Within HSE06, cubic Hf4Ta4Ti7Mn [P-43m, no. 215] is found to have a density of states within about 0.4 eV of the Fermi energy of 1.030 states/eV per atom. rhombohedral Bi10Te3 [R-3m, no. 166] was studied in r2SCAN+D3(BJ), where its density of states within about 0.4 eV of the Fermi energy equals 0.150 states/eV per atom. orthorhombic Mn3Co2PtNi2 [Fmm2, no. 42] (-1.2% (001) biaxial strain) was studied in HSEsol (remark: doubtful: the run may have ended in a false, metastable or unconverged electronic or spin state), where its density of states within about 0.4 eV of the Fermi energy equals 0.312 states/eV per atom and its largest on-site spin moment equals 3.947 Bohr magnetons. Pd2CuSn [Pmma] was studied in MS0, where its density of states within about 0.4 eV of the Fermi energy equals 0.435 states/eV per atom. Within MS-B86bl, hexagonal NiCo5Ge3 [P63/mcm, no. 193] (pressure: 6 GPa) is found to have a density of states within about 0.4 eV of the Fermi energy of 0.759 states/eV per atom, a spin polarisation near the Fermi level of -5.47 % and a largest on-site spin moment of 1.096 Bohr magnetons. rhombohedral CuGa4MnSe8 [R3m, no. 160] (+1.5% (0001) biaxial strain) was studied in HSE06, where its density of states within about 0.4 eV of the Fermi energy equals 0.138 states/eV per atom, its spin polarisation near the Fermi level equals 93.47 %, its largest on-site spin moment equals 4.314 Bohr magnetons, its E_strained − E_unstrained equals 4.008 meV atom⁻¹ and its mean in-plane normal stress in the tension-positive convention equals 1.976 GPa. Within HSE06, orthorhombic Au8In2SnPbSb4 [Cmmm, no. 65] is found to have a density of states within about 0.4 eV of the Fermi energy of 0.379 states/eV per atom. Within PBEsol, tetragonal Sc2Ti2Ni7Pd5 [I-42m, no. 121] (-3% (001) biaxial strain) is found to have a density of states within about 0.4 eV of the Fermi energy of 0.691 states/eV per atom, an E_strained − E_unstrained of 20.48 meV atom⁻¹ and a mean in-plane normal stress in the tension-positive convention of -8.894 GPa.